DFT results

HSE06 run on Cd8Te7S (P-42m) finished: bandgap calculated with spin–orbit coupling (SOC) = 1.25 eV
PBEsol run on Sr3CaTi4O12 (Pm) finished: bandgap calculated with spin–orbit coupling (SOC) = 2.14 eV
HSE06 run on Zn8Te7S (F-43m) finished: bandgap calculated with spin–orbit coupling (SOC) = 1.39 eV